rock salt magnesium oxide, B–Li complex (B_{Mg}–Li_{Mg}), most stable geometry for each charge state | r2SCAN (remark: the supercell may bias an open shell's anisotropy; not checked against measurements) | lowest principal value of the elastic dipole (positive if it expands the crystal) (charge -1, Fermi level at the valence band top) -3.4 eV | middle principal value of the elastic dipole (positive if it expands the crystal) (charge -1, Fermi level at the valence band top) -1.2 eV | highest principal value of the elastic dipole (positive if it expands the crystal) (charge -1, Fermi level at the valence band top) 7.8 eV
amorphous In-Ga-Zn-O (In:Ga:Zn = 1:4:1), O atom (bonded to 3 Ga; 3.02 Å from the defect) at interstitial H (charge +1; as a hydroxyl; nearest metals Ga at 2.4 Å, Ga at 2.4 Å, Ga at 2.8 Å, Zn at 2.9 Å and Ga at 3.0 Å) | r2SCAN (remark: not checked against measurements; a learned potential made the glass; without the cell's charged background, about 0.2 eV higher per unit of positive charge; with the core hole its sign may differ) | initial-state O 1s binding-energy shift (relative to its element's mean in the defect-free film) -0.03 eV | initial-state O 1s binding-energy shift (relative to the same atom without the defect) -0.10 eV
amorphous In-Ga-Zn oxide (In:Ga:Zn = 2:1:1), O atom (neighbours Ga at 1.83 Å (which has 4 O), Zn at 1.94 Å (4 O), In at 2.11 Å (5 O); 3.02 Å from the defect) at an O vacancy (charge +2; the missing O was bonded to 1 In, 2 Ga and 1 Zn; nearest metals Ga at 2.1 Å, Ga at 2.3 Å, In at 2.7 Å, Ga at 3.0 Å and Zn at 3.0 Å), 1 eV broadening, energy scale calibrated to ZnO's measured peak | r2SCAN with a full core hole (remark: such values missed their lab check; a learned potential made the glass; includes a lasting rearrangement of the glass) | onset of the O K-edge absorption (where the cross-section reaches 0.25 Mb) 531.80 eV | centroid of the O K-edge absorption (over 528 to 548 eV) 538.48 eV | peak energy of the O K-edge absorption (1st of 3 peaks) 534.1 eV | peak energy of the O K-edge absorption (2nd of 3 peaks) 538.6 eV | peak energy of the O K-edge absorption (3rd of 3 peaks) 546.6 eV
α-alumina (R-3c), Re replacing Al, spin state with total moment 1 μB for defect charge -3 and 0 μB for defect charge -4 | HSE06 (remark: one charge is never the lowest (negative U); an unsure charge correction; such barriers missed their lab check, and real ones can be far lower) | classical capture barrier from the configuration-coordinate curves (electron capture at charge -3) 0.00 eV | Marcus capture barrier (electron capture at charge -3) 0.00 eV
mono-F-terminated Si(111), one F per top-layer Si, etch step ClF(g) → Cl (on the site's own Si) + F (on the site's own Si), with the surface's Si-Si (the named bond) and Si-F parted, and Si-F formed (the first reaction of ClF near the Si-Si back bond of (*Si)3SiF), cell area 1.15 nm² | transition-state theory on HSE06-D3(BJ)//r2SCAN+rVV10 with a CCSD(T) cluster correction (remark: r2SCAN+rVV10 missed its lab check on barriers; another bond may react more easily) | log10 of the rate of crossing the barrier in s⁻¹ (from the gas at 1 Torr, per free site, 25 °C) -11.6 | log10 of the rate of crossing the barrier in s⁻¹ (from the gas at 1 Torr, per free site, 250 °C) -5.3 | log10 of the rate of crossing the barrier in s⁻¹ (from the gas at 1 Torr, per free site, 600 °C) -1.8
bare rutile TiO2(110), ordered monolayer of the phosphonic acid C18H39O3P (R-PO(OH)2 → RPO3H* + H*, R = octadecyl, H* on a surface anion), 5.23 molecules per nm², 2 per cell | r2SCAN+rVV10 on rev-vdW-DF2 geometries (remark: this kind of calculation missed its lab check; sensitive to the slab's thickness; such changes were mostly too negative; not every molecule is bonded to the surface; protons moved, so the layer isn't quite the equation's product) | change in work function on coating (the step in the vacuum level, with no band bending) -1.60 eV
entrance-channel complex of the protolysis InCl3(g) + CH3C(O)OH(g) → In(CH3C(O)O)Cl2(g) + HCl(g), spin multiplicity 1 | PW6B95-D3(BJ)//ωB97X-D3(BJ) (remark: not checked against measurements) | enthalpy at 298 K relative to the separated reactants -99.9 kJ/mol
adsorbed Al(C2H5)2Cl on Al-terminated NiAl(100) | optB88-vdW//rev-vdW-DF2 (remark: the same calculation in rev-vdW-DF2 missed its lab check; some starts fell apart, so it may be short-lived) | adsorption energy (negative if bound) -2.15 eV | formation energy (against Al(s), CH4(g), HCl(g) and H2(g)) -0.65 eV
Te-site W in free-standing 2H-MoTe2 single layer | r2SCAN+rVV10 + spin-orbit coupling (remark: such values missed their lab check) | transition level above valence band (+2/+1) -0.57 eV | transition level below conduction band (+2/+1) 1.61 eV | transition level relative to the vacuum level (+2/+1) -5.52 eV | transition level above valence band (+1/0) 0.12 eV | transition level below conduction band (+1/0) 0.91 eV | transition level relative to the vacuum level (+1/0) -4.82 eV
isolated-molecule (gas-phase) reaction Al(CH3CH(CH3)O)(CH3)2 + CH3SH → Al(CH3S)(CH3)2 + CH3CH(CH3)OH | ωB97X-D3(BJ) | reaction entropy at 298 K and 1 bar 1.8 J/(mol K) | zero-point contribution to the reaction enthalpy 7.2 kJ/mol
aqueous-phase Si–O bond scission in the SiO2 model cluster Si(OSiH3)2F-OSiH3 by H2O with the assistance of F⁻, 3 additional explicit water molecules, 1 M etchant, associative mechanism | LC-ωPBE-D3(BJ)/SMD//B3LYP-D4 (remark: this method missed its lab check) | Gibbs energy of the third intermediate relative to the separated reactants (adduct, 25 °C) 54.4 kJ/mol
OH-terminated amorphous InGaZnO4 (6.9 OH nm⁻²), band of the symmetric Si-Cl stretch of Cl bonded to Si (mixed with the Si-Si stretch of Si bonded to three Cl and Si; the highest in wavenumber of 3 such; one mode per cell) at the reacting site before the step O-Si(SiCl3)Cl2* + H2O → O-Si(SiCl3)Cl(OH)* + HCl (earlier: Si2Cl6 binds at O-H and loses Cl as HCl; SiCl3 = trichlorosilyl), simulation cell of 1.2 nm² | rev-vdW-DF2 (remark: one small patch, and a learned potential made the glass) | mean length of the stretching bonds 2.067 Å
wurtzite beryllium oxide (P63mc), B–H complex (B_{Be}–H_{i}), most stable geometry for each charge state | HSE06 (remark: the pair may not be bound; not checked against measurements) | lowest principal value of the elastic dipole (positive if it expands the crystal) (charge +2, Fermi level at the valence band top) -0.4 eV | middle principal value of the elastic dipole (positive if it expands the crystal) (charge +2, Fermi level at the valence band top) 0.1 eV | highest principal value of the elastic dipole (positive if it expands the crystal) (charge +2, Fermi level at the valence band top) 14.7 eV
amorphous Si30B8O72 (borosilicate glass, 4 B : 15 Si), one N2 molecule, at one cell's bottleneck, in a ring of 7 Si, 3 B and 10 O atoms, centred 2.42 Å from the nearest atom of the undisturbed glass, closest contact N to B 2.66 Å, at the transition state | r2SCAN+rVV10 (remark: the glass is a bond-switching model) | Bader charge of the molecule -0.01 e | bond length in the molecule 1.112 Å | largest displacement of an atom of the glass 0.40 Å | strain energy of the glass 0.21 eV
(100) slab in vacuum with 8 cation layers cleaved from bulk rock-salt GaN (space group Fm-3m), 2×2 supercell, 2 H2O adsorbed on each surface per 36 Å² cell | r2SCAN+rVV10 (remark: not checked against measurements; it may have no barrier to the lower form; only metastable) | mean bond length in cation layer 1 (counted from the surface, mean of both faces) 1.933 Å | mean bond length in cation layer 2 (counted from the surface, mean of both faces) 2.115 Å | mean bond length in cation layer 3 (counted from the surface, mean of both faces) 2.104 Å | mean bond length in cation layer 4 (counted from the surface, mean of both faces) 2.108 Å
hexagonal lanthanum oxide (P-3m1), N–vacancy complex (N_{O}–v_{La}), charge +2, at a 4-fold site of O, C1 symmetry, local vibrational mode: the 3rd highest of 3 | RPBE at r2SCAN's lattice (remark: its lab check passed, but had no case like this) | harmonic wavenumber 795 cm-1
low quartz (silica), Ge–Hf complex (Ge_{Si}–Hf_{Si}), charge -1, spin 1/2, about C1 symmetry, nucleus: Ge with 4 O at 1.79 to 1.96 Å, part of the defect and with the most spin | HSE06 (remark: a lower, rearranged state exists; the isotropic part lacks core polarization) | principal ⁷³Ge hyperfine value (smallest in size) -767 MHz | principal ⁷³Ge hyperfine value (middle in size) -769 MHz | principal ⁷³Ge hyperfine value (largest in size) -818 MHz
Pt(111), with a quarter layer of O in fcc hollows (2×2), recoil ejection of O from the surface, single recoil event of 4.428 eV, outermost O knocked outward at 0° to the surface normal, 3 O-Pt bonds to the substrate, 1.07 nm² supercell at 0 K | r2SCAN molecular dynamics | gain in potential energy (at 7.76 fs) 1.33 eV | gain in potential energy (at 18.26 fs) 3.07 eV | gain in potential energy (at 34.55 fs) 3.68 eV | gain in potential energy (at 55.55 fs) 3.82 eV
bare GaAs(110) following fluorine adsorption, 5.9 × 10¹⁴ cm⁻² F added, removal of one surface atom as AsF3(g), cell area 1.35 nm² | rev-vdW-DF2//r2SCAN+rVV10 (remark: not checked against measurements; a rebuilt layer, which a real surface needn't reach; an upper bound) | removal energy (at the easiest site found, with any ligands taken from the surface) 3.62 eV
BaF2(111) surface, top Ba atom (originally bonded to 7 F) carrying 2 Me2amd (the surface has 2 F fewer; Me2amd = N,N'-dimethylacetamidinate), cell area 1.48 nm² | r2SCAN+rVV10 | Bader charge of the Ba atom 1.67 e | total Bader charge of the ligands -1.63 e | outward displacement of the Ba atom 0.13 Å | length of the Ba atom's shortest bond to the surface 2.61 Å | number of the Ba atom's remaining bonds to the surface 5
molybdenum phosphide (MoP) (P-6m2), vacancy-mediated Mg diffusion, substitutional on the Mo site, paired with a Mo vacancy, chemical potentials limited by the elemental phases or spontaneous vacancy formation, competing compounds neglected | r2SCAN (remark: this method missed its lab check; a structure wasn't relaxed in its final electronic state; a saddle isn't fully relaxed; diffusion in real samples may be far faster) | activation energy of diffusion with equilibrium vacancies (Mo-rich) 6.03 eV | activation energy of diffusion with equilibrium vacancies (P-rich) 4.62 eV
Ta(NtBu)(NEt2)3 adsorbed on bare Pd(111), molecularly adsorbed at 0.61 per nm² | r2SCAN+rVV10 | shortest bond from adsorbate Ta to surface Pd 2.76 Å | shortest bond from adsorbate N to surface Pd 2.11 Å | largest change in Ta-N bond length on adsorption 0.335 Å | largest change in C-N bond length on adsorption 0.029 Å | largest change in C-H bond length on adsorption 0.021 Å
4H-silicon carbide, S–vacancy complex (S_{C}–v_{C}), 4H polytype, charge +1, spin 1/2, on the hexagonal site of C and the quasi-cubic site of C, about Cs symmetry, nucleus: Si with 4 C at 1.88 to 1.91 Å, 3.1 Å from the atom with the most spin, mean of 2 alike | HSE06 | net spin on the atom (in its Voronoi cell) 0.006 electrons | net s spin on the atom (in its PAW sphere) 0.001 electrons | net p spin on the atom (in its PAW sphere) 0.002 electrons | net d spin on the atom (in its PAW sphere) 0.001 electrons
titanium monosilicide (TiSi) (Pnma), P bound to the Si vacancy, P coordinated by 2 Si and 7 Ti, vacancy formation energy included, P referenced to P2 gas and removed Si to elemental Si | PBEsol on rescaled r2SCAN geometries (remark: not checked against measurements) | solution energy (without zero-point energy) -1.65 eV | solution energy (with zero-point energy from r2SCAN) -1.62 eV